compound  space group  functional  result
V6Cr5Rh  Immm  r²SCAN  vanadium 3d density of states at the Fermi energy per eV per vanadium atom 0.65; chromium 3d density of states at the Fermi energy per eV per chromium atom 0.39; rhodium 4d density of states at the Fermi energy per eV per rhodium atom 0.16
LaMg3Cu  P21/m  r²SCAN  lanthanum 5d density of states at the Fermi energy per eV per lanthanum atom 1.18; lanthanum 4f density of states at the Fermi energy per eV per lanthanum atom 0.10; copper 3d density of states at the Fermi energy per eV per copper atom 0.071
AuRhFe  Cmcm  r²SCAN  iron 3d density of states at the Fermi energy per eV per iron atom 0.45; rhodium 4d density of states at the Fermi energy per eV per rhodium atom 0.47; gold 5d density of states at the Fermi energy per eV per gold atom 0.096
Pt8PdRu2  C2/m  r²SCAN  ruthenium 4d density of states at the Fermi energy per eV per ruthenium atom 1.67; palladium 4d density of states at the Fermi energy per eV per palladium atom 1.03; platinum 5d density of states at the Fermi energy per eV per platinum atom 1.07
In3AgPt2La3  P-62m  r²SCAN  lanthanum 5d density of states at the Fermi energy per eV per lanthanum atom 0.58; lanthanum 4f density of states at the Fermi energy per eV per lanthanum atom 0.077; platinum 5d density of states at the Fermi energy per eV per platinum atom 0.14; silver 4d density of states at the Fermi energy per eV per silver atom 0.044; indium 5s density of states at the Fermi energy per eV per indium atom 0.030; indium 5p density of states at the Fermi energy per eV per indium atom 0.51
AuCuHfMg  F-43m  r²SCAN  hafnium 5d density of states at the Fermi energy per eV per hafnium atom 1.03; copper 3d density of states at the Fermi energy per eV per copper atom 0.14; gold 5d density of states at the Fermi energy per eV per gold atom 0.089
Al3RuLa10  P6_3/mmc  r²SCAN  lanthanum 5d density of states at the Fermi energy per eV per lanthanum atom 0.95; lanthanum 4f density of states at the Fermi energy per eV per lanthanum atom 0.092; ruthenium 4d density of states at the Fermi energy per eV per ruthenium atom 0.39; aluminum 3p density of states at the Fermi energy per eV per aluminum atom 0.39
SnGaV6  Amm2  r²SCAN  vanadium 3d density of states at the Fermi energy per eV per vanadium atom 0.88; gallium 4s density of states at the Fermi energy per eV per gallium atom 0.007; gallium 4p density of states at the Fermi energy per eV per gallium atom 0.12; tin 5s density of states at the Fermi energy per eV per tin atom 0.007; tin 5p density of states at the Fermi energy per eV per tin atom 0.089
Pt3Pd2Mg2  C2/m  r²SCAN  palladium 4d density of states at the Fermi energy per eV per palladium atom 0.62; platinum 5d density of states at the Fermi energy per eV per platinum atom 0.92
EuRa2TeO6  Fm-3m  r²SCAN  radium 6d density of states at the Fermi energy per eV per radium atom 0.003; europium 5d density of states at the Fermi energy per eV per europium atom 0.001; europium 4f density of states at the Fermi energy per eV per europium atom 1.00; tellurium 5s density of states at the Fermi energy per eV per tellurium atom 0.001; tellurium 5p density of states at the Fermi energy per eV per tellurium atom 0.002; oxygen 2p density of states at the Fermi energy per eV per oxygen atom 0.004
LaMgAuZn  F-43m  r²SCAN  lanthanum 5d density of states at the Fermi energy per eV per lanthanum atom 0.93; lanthanum 4f density of states at the Fermi energy per eV per lanthanum atom 0.095; gold 5d density of states at the Fermi energy per eV per gold atom 0.060; zinc 3d density of states at the Fermi energy per eV per zinc atom 0.008
Pd3CoLa4  Pmm2  r²SCAN  lanthanum 5d density of states at the Fermi energy per eV per lanthanum atom 0.83; lanthanum 4f density of states at the Fermi energy per eV per lanthanum atom 0.077; cobalt 3d density of states at the Fermi energy per eV per cobalt atom 0.37; palladium 4d density of states at the Fermi energy per eV per palladium atom 0.097